Calculated properties

At the DFT (PBEsol) level, Fe3Co2O5 (R-3m) shows a heat of formation of -0.8 eV/atom.